r2SCAN+rVV10 gives Bi₃SbTe₆ (P2₁/m) a number of electrons in occupied 6s states per Bi atom of 2.0, a centre of gravity of the occupied Bi 6s states with respect to the top of the valence band of -10.67 eV, a number of electrons in occupied 6p states per Bi atom of 2.6, a number of electrons in occupied 5s states per Sb atom of 1.9, a centre of gravity of the occupied Sb 5s states with respect to the top of the valence band of -8.88 eV and a number of electrons in occupied 5p states per Sb atom of 2.8.

r2SCAN+rVV10 gives AgCl₆Na₂Tl₃ (C2/m) a number of electrons in occupied 6s states per Tl atom of 1.9, a centre of gravity of the occupied Tl 6s states with respect to the top of the valence band of -3.73 eV, a number of electrons in occupied 6p states per Tl atom of 0.8, a number of electrons in occupied 4d states per Ag atom of 9.9, a centre of gravity of the occupied Ag 4d states with respect to the top of the valence band of -1.64 eV and a number of electrons in occupied 3p states per Cl atom of 5.6.

DFT (r2SCAN) gives MnNiP₂Sr (I4̄m2) a number of electrons in occupied 3d states per Mn atom of 5.7, a centroid of the occupied Mn 3d PDOS (E_F = 0) of -3.13 eV, a number of electrons in occupied 3d states per Ni atom of 8.9, a centroid of the occupied Ni 3d PDOS (E_F = 0) of -2.19 eV, a number of electrons in occupied 3p states per P atom of 4.2 and a centroid of the occupied P 3p PDOS (E_F = 0) of -3.86 eV.

DFT (r2SCAN) predicts that (H3O)K(HSO4)2 (P21/c) has a number of electrons in occupied 3p states per K atom of 6.0, a centre of gravity of the occupied K 3p states with respect to the top of the valence band of -10.27 eV, a number of electrons in occupied 1s states per H atom of 0.4, a centre of gravity of the occupied H 1s states with respect to the top of the valence band of -8.30 eV, a number of electrons in occupied 3p states per S atom of 1.3 and a centre of gravity of the occupied S 3p states with respect to the top of the valence band of -6.02 eV.

r2SCAN+rVV10 predicts that Ge₂MnNa₂Se₆ (I4/mcm) has a number of electrons in occupied 3d states per Mn atom of 5.3, a centre of gravity of the occupied Mn 3d states with respect to the top of the valence band of -2.49 eV, a number of electrons in occupied 4s states per Ge atom of 1.3, a centre of gravity of the occupied Ge 4s states with respect to the top of the valence band of -9.43 eV, a number of electrons in occupied 4p states per Ge atom of 2.3 and a number of electrons in occupied 4p states per Se atom of 4.6.

DFT (r2SCAN) gives La₃Sn₂Y (Ibam) a number of electrons in occupied 5s states per Sn atom of 1.4, a centroid of the occupied Sn 5s PDOS (E_F = 0) of -7.10 eV, a number of electrons in occupied 5p states per Sn atom of 3.1 and a centroid of the occupied Sn 5p PDOS (E_F = 0) of -1.75 eV.

r2SCAN+U predicts that Bi₂CoO₈Sb (Cmmm) has a number of electrons in occupied 5s states per Sb atom of 0.7, a centroid of the occupied Sb 5s PDOS (E_F = 0) of -9.34 eV, a number of electrons in occupied 5p states per Sb atom of 1.1, a centroid of the occupied Sb 5p PDOS (E_F = 0) of -6.02 eV, a number of electrons in occupied 2p states per O atom of 5.0 and a centroid of the occupied O 2p PDOS (E_F = 0) of -3.93 eV.

DFT (r2SCAN) gives Ag₂BeS₄Sn (I4̄2m) a number of electrons in occupied 4d states per Ag atom of 9.8, a centre of gravity of the occupied Ag 4d states with respect to the top of the valence band of -3.21 eV, a number of electrons in occupied 5s states per Sn atom of 1.2, a centre of gravity of the occupied Sn 5s states with respect to the top of the valence band of -8.71 eV, a number of electrons in occupied 5p states per Sn atom of 1.9 and a number of electrons in occupied 3p states per S atom of 4.7.